| Formula | Space group | System | Theory | Remark | Result |
|---|---|---|---|---|---|
| AuAg3Se2 | R32, no. 155 | Zn substituting for Au, 1 of 4 replaced | HSE06 | - | calculated HOMO-LUMO energy gap ΔE_HL 0.000 eV |
| Zn2CdTe3(010) | Imm2, no. 44 | 13.2 Å thick | LDA | - | electron affinity (EA) 4.17 eV |
| Ta5Mo | P4/mmm | (110) surface, 4.6 Å film | HSE06 | doubtful: it includes the strain energy of another functional's geometry | γ_surf 2.75 J/m2 |
| VSnSSe3 | Pm | - | BEEF-vdW | - | calculated bandgap 0.00 eV |
| As (arsenic) | Imma, no. 74 | - | revTPSS | - | electronic DOS in a window of about ±0.4 eV centered on the Fermi energy 0.111 states/eV per atom |
| Zn5Pd6Fe | C2/m, no. 12 | - | r²SCAN+rVV10 | - | electronic DOS in a window of about ±0.4 eV centered on the Fermi energy 0.343 states/eV per atom; DOS spin polarization near E_F -33.71 %; largest on-site spin moment 3.384 Bohr magnetons |
| Li2NbF6 | P-31m | (10-10) surface, 12.8 Å film | r²SCAN+rVV10 | - | electronic DOS in a window of about ±0.2 eV centered on the Fermi energy 1.461 states/eV per atom |
| SnAg2Te3(010) | Fdd2, no. 43 | 13.5 Å thick | PBEsol | - | γ_surf 0.31 J/m2 |